r2SCAN run on wurtzite GaN (P63mc), Sn on Ga's site next to a vacancy of Ga, net spin 1 μB at charge -1 and 0 μB at charge -2 (remark: such energies were too low in their lab check) finished: classical (Franck-Condon) emission energy for radiative electron capture at charge -1 = 0.42 eV, E_abs for electron photoemission to the conduction band from q = -2 (vertical) = 1.31 eV, vertical emission energy for radiative hole capture at charge state -2 = 1.06 eV, vertical optical ionization energy, hole to the valence band, initial charge state -1 = 1.95 eV
HSE06 run on beta-Si3N4, Re_Si defect, net spin 0 μB at charge -1 and 1 μB at charge -2, in a metastable form at charge -1 (remark: one charge is never the lowest (negative U); such energies were too low in their lab check) finished: classical (Franck-Condon) emission energy for radiative electron capture at charge -1 = 2.32 eV, E_abs for electron photoemission to the conduction band from q = -2 (vertical) = 4.02 eV, vertical emission energy for radiative hole capture at charge state -2 = 1.75 eV, vertical optical ionization energy, hole to the valence band, initial charge state -1 = 3.45 eV